* cubic Laves phase MgCu2: r²SCAN optical dielectric constant (real part, 633 nm) -16, ε2 at 633 nm 11